gaseous PF2, name: phosphorus difluoride | ωB97X-D3(BJ) | Hirshfeld charge on P: 0.28 e | Hirshfeld charge q(F) per atom: -0.14 e | Hirshfeld atomic spin population of phosphorus: 0.83 | Hirshfeld spin population on each F atom: 0.09
Al7BN8 (space group Cm, No. 8), Ga_B defect, alloy with an ordered atomic arrangement | r2SCAN with HSE06 band edges (remark: a further charge may be stable) | only stable charge state q: 0.00 e
SiCl4 adsorbed on Mo/Si-terminated tetragonal MoSi2(110) | rev-vdW-DF2 (remark: this method missed its lab check on binding energies) | free energy of adsorption with harmonic vibrational contributions at 200 °C and 10 Pa: -0.64 eV | free energy of adsorption with harmonic vibrational contributions at 300 °C and 10 Pa: -0.41 eV | free energy of adsorption with harmonic vibrational contributions at 400 °C and 10 Pa: -0.18 eV
clean Mo(110), reaction MoCl5 → MoCl4* + Cl* at a full inhibitor layer of 1,3-dimethylimidazol-2-ylidene (bound by IMe → C5H7N2* + ½ H2; 2.6 per nm²), less one molecule per cell,, 1.54 nm² supercell, gas pressure 10 Pa | transition-state theory on optB88-vdW//r2SCAN+rVV10 (remark: not checked against measurements; the product can fall back, so it assumes a further step that takes 1 s; with estimated vibrations) | log10 of the net turnover frequency in s⁻¹ at 250 °C, neglecting competing reactions: 1.1 | log10 of the net turnover frequency in s⁻¹ at 400 °C, neglecting competing reactions: 0.9 | log10 of the net turnover frequency in s⁻¹ at 550 °C, neglecting competing reactions: 0.7